Computed values

| Formula | Space group | System | Theory | Orientationally averaged electronic relative permittivity ε_r,∞ | Long-wavelength index of refraction (isotropic average) |
|---|---|---|---|---|---|
| Cu2AlGaO4 | P2/m | 1 + 1 superlattice | PBEsol | 5.872 | 2.423 |